Hf₃Nb₂As₃ [P6₃/mcm], (101̄0) surface by r2SCAN -> workfunction 4.40 eV